Calculated properties

DFT (PBEsol) predicts that ordered Sn₀.₇₅Si₀.₂₅O₂ (space group P2) has a Voigt–Reuss–Hill shear modulus of 95.48 GPa, a Young's modulus E in the Hill approximation of 248.4 GPa, an isotropic Poisson ratio (VRH) of 0.301, a polycrystalline P-wave velocity of 7.155 km s⁻¹ and a polycrystalline transverse sound velocity of 3.818 km s⁻¹.
TASK gives HfSnSi2O8 (space group I-4m2) a computed E_gap of 4.6 eV.
r2SCAN meta-GGA gives ordered RbCl₀.₅I₀.₅ (space group R-3m) a V/N of 43 Å³ per atom.
PET-MAD-S 1.6 (machine-learned potential) gives ordered W₀.₇₅Mo₀.₂₅S₃ (space group P4/mmm) a B0 of 116 GPa.
HSE06 hybrid DFT gives gallium(II) sulfide (space group P6₃mc) a computed Eg (direct) of 2.656 eV. As measured, GaS (hexagonal, P63/mmc) has a smallest direct gap of 3.05 eV.
PET-OMat-S (machine-learned potential) predicts that thallium chromium manganese chloride (Tl₂CrMnCl₆) (space group P4/mmm) has an elastic modulus C44 of 15.25 GPa.
DFT (PBEsol) predicts that ordered Sn₀.₅Si₀.₅O₂ (space group I-4) (biaxially strained by -0.5% in the (110) plane) has a lattice parameter a of 5.257 angstrom, a lattice parameter c of 7.711 angstrom, a density ρ of 3.285 g/cc, an average nearest-neighbor distance ⟨dNN⟩ of 1.686 angstrom, a shortest bond length from O to its first coordination sphere of 1.635 angstrom and a largest O–ligand distance in the first coordination shell of 1.635 angstrom.
DFT-LDA predicts that BiGaGeTe₄ (space group R3m) (biaxially strained by -1% in the (0001) plane) has an electronic density of states near the Fermi level (within about 0.2 eV) of 0.296 states/eV per atom.
DFT (PBEsol) gives GeIn₂O₇Si (space group Cm) (+0.8% [001] uniaxial strain) (remark: doubtful) a hole effective mass (harmonic mean over directions) of 2.411 m0.
SevenNet-l3i5 (machine-learned potential) predicts that GeVW (space group I4mm) has a formation energy of -0.1 eV/atom.
SCAN gives indium gallium aluminum arsenide (In₄GaAlAs₆) (space group P3m1) (remark: doubtful: the gap is so narrow that the bands may be inverted) an electron band mass of 0.03 m0.
DFT (PBEsol) gives BaIPPb (space group Pmm2) (under 0.5 GPa pressure) (remark: doubtful: the gap is so narrow that the bands may be crossed or inverted) a computed Eg (direct) of 0.799 eV.
PET-OMat-S (machine-learned potential) gives Hf₂Zr₂AuCu intermetallic (space group C2/m) (biaxially strained by -3% in the (010) plane) a V/N of 19 Å³ per atom.
DFT (PBEsol) predicts that CoAl7 (space group Pmmm) (+1.5% biaxial strain in the (001) plane) has a largest Al–ligand distance in the first coordination shell of 2.911 angstrom and a strain perpendicular to the (001) plane of -1.109 %.
MACE-MPA-0 (machine-learned potential) predicts that ruthenium iridium oxide (RuIrO₄) (space group P2₁/c) has a formation energy of -1.0 eV/atom.
DFT (PBEsol) gives a two-dimensional structure of tantalum tin sulfide (TaSnS₄) (uniaxial strain of +1.5% in the sheet plane, transverse to the shortest primitive vector, no Poisson relaxation) a work function Φ of 5.6 eV.
LDA (VWN) gives Zn2SnSiO6 (space group R3) an electron band mass of 0.26 m0.
DFT (PBEsol) predicts that Fe₆Ge₂Si₃Sn (space group P3m1) (+2.4% [0001] uniaxial strain) (remark: doubtful) has a strain energy Es of 4.412 meV/atom.
PW91 predicts that germanium carbide (space group Cm) (in the SiC lattice) has a computed E_gap of 0.0 eV.
r2SCAN meta-GGA gives HfMoN2 (space group P4/mmm) (on the lattice of TiMoN2) an electronic density of states near the Fermi level (within about 0.2 eV) of 0.531 states/eV per atom and a Fermi velocity averaged over the Fermi surface of 5.582 10⁵ m/s.
HSE06 hybrid DFT predicts that yttrium scandium indium nitride (YScIn₂N₄) (space group Pmm2) (+0.8% [100] uniaxial strain) has a computed E_gap of 2.3 eV.
DFT (PBE) predicts that WCu intermetallic (space group P4/nmm) (in the TiCu lattice) has an electronic density of states near the Fermi level (within about 0.2 eV) of 0.655 states/eV per atom and a Fermi velocity averaged over the Fermi surface of 3.604 10⁵ m/s.
DFT (PBE) predicts that yttrium indium aluminum nitride (YInAlN₃) (space group P-3m1) (P-3m1 configuration, 0% heteroatomic pairs) has a density ρ of 6.248 g/cc, an average nearest-neighbor distance ⟨dNN⟩ of 2.263 angstrom, a lattice parameter a of 3.249 angstrom and a lattice parameter c of 15.86 angstrom.
PBE0@PBE gives γ-lithium arsenate (biaxially strained by +1.5% in the (001) plane) a computed Eg (direct) of 6.745 eV.
HSE06 hybrid DFT gives a two-dimensional structure of bismuth telluride a conduction band minimum below the vacuum level of 4.3 eV.
PET-OMAD-S (machine-learned potential) gives MgAg₃ intermetallic (space group Cmmm) a formation energy of -0.1 eV/atom.
DFT (PBE) predicts that YIn2AlO6 (space group R3) has an electron band mass of 0.29 m0.
HSE06@PBE gives CO₄Si (space group P2) a computed Eg (direct) of 8.681 eV.
HSE06@PBE gives LiCH3S3 (space group Pna21) a computed Eg (direct) of 3.679 eV.
rev-vdW-DF2 gives Ni2As2S3Se3 (space group R3) (on the lattice of Ni2P2S3Se3) an electronic density of states near the Fermi level (within about 0.2 eV) of 0.664 states/eV per atom.
B3LYP predicts that CuAu-I-type GaSb₀.₅As₀.₅ (biaxially strained by +2.25% in the (100) plane) (remark: doubtful: it includes the strain energy of another functional's geometry) has a strain energy Es of -3.717 meV/atom.
PET-OMat-S (machine-learned potential) predicts that hafnium tungsten titanium oxide (HfWTi₂O₈) (space group Cmm2) has a V/N of 12 Å³ per atom.